DFT results

Q: What does rev-vdW-DF2 give for the reaction of adsorbed Al(C2H5)3Cl with adsorbed Ti(CH3)Cl2 to give adsorbed Al(C2H5)2Cl and adsorbed Ti(C2H5)(CH3)Cl2 on Al-terminated γ-TiAl(110)?
A: The d(Al–C) at the transition state for the bond being cleaved is 2.51 Å, the C-Ti bond length in the transition state (forming bond) is 2.31 Å, the magnitude of the imaginary vibrational wavenumber at the saddle point, slab kept rigid is 27 1/cm, the Bader charge on the adsorbate in the transition state (net) is -1.70 e and the zero-point energy correction to the forward activation energy is 0.04 eV.

Q: What does rev-vdW-DF2 give for the surface reaction Al(CH3CH(CH2)CH3)3Cl(ads) → Al(CH3CH(CH2)CH3)2Cl(ads) + CH3CH(CH2)CH3(ads) on IrAl(110) with mixed Al/Ir termination (remark: the path may not begin at the reactant's pose; DFT didn't follow the whole path)?
A: The d(Al–C) at the transition state for the bond being cleaved is 2.17 Å, the magnitude of the imaginary vibrational wavenumber at the saddle point, slab kept rigid is 308 1/cm, the Bader charge on the adsorbate in the transition state (net) is -0.38 e and the zero-point energy correction to the forward activation energy is -0.08 eV.

Q: What does rev-vdW-DF2 give for the reaction Al(C2H5)(EtCp)* → Al(EtCp)* + C2H5* on Al/Ni-terminated NiAl(110)?
A: The d(Al–C) at the transition state for the bond being cleaved is 2.64 Å, the magnitude of the imaginary vibrational wavenumber at the saddle point, slab kept rigid is 99 1/cm, the Bader charge on the adsorbate in the transition state (net) is 0.09 e and the zero-point energy correction to the forward activation energy is 0.01 eV.

Q: What does rev-vdW-DF2 give for the elementary step Al(CH3)3I* → Al(CH3)2I* + CH3* on θ-CuAl2(001) with Al termination?
A: The d(Al–C) at the transition state for the bond being cleaved is 3.51 Å, the magnitude of the imaginary vibrational wavenumber at the saddle point, slab kept rigid is 45 1/cm, the Bader charge on the adsorbate in the transition state (net) is -0.80 e and the zero-point energy correction to the forward activation energy is -0.01 eV.